a free-standing (001) film of 6 cation layers cut from polar orthorhombic (Pca21) HfO2, polar axis c, 1×2 cell, with 2 × (OH⁻ added on the positive face and H⁺ added on the negative face), doped with 1 N for O and 1 F for O per 52 Å² cell, dopants in the middle layers by LDA on r²SCAN+rVV10 geometries (remark: not checked against measurements; sensitive to the arrangement of H; its sign can depend on which middle layer the dopants took) => change in vacuum-level offset upon doping (positive-polarization face minus negative-polarization face) -0.24 eV